Simulation summary

* amorphous gallium zinc oxide with an atomic Ga:Zn ratio of 1:5, Zn atom (bonded to 3 O and 1 H; to 4 O without the defect; 1.92 Å from the defect) at an O vacancy holding two H (charge 0; as two H on metals; the missing O was bonded to 4 Zn; nearest metals Zn at 1.6 Å, Zn at 2.1 Å, Zn at 2.1 Å, Zn at 2.7 Å and Zn at 3.5 Å): r2SCAN (remark: not checked against measurements; a learned potential made the glass; includes a lasting rearrangement of the glass; with the core hole its sign may differ) ΔE_B(Zn 1s, initial state) with respect to the pristine-film Zn average 0.58 eV, change in the atom's initial-state Zn 1s binding energy on introducing the defect 0.83 eV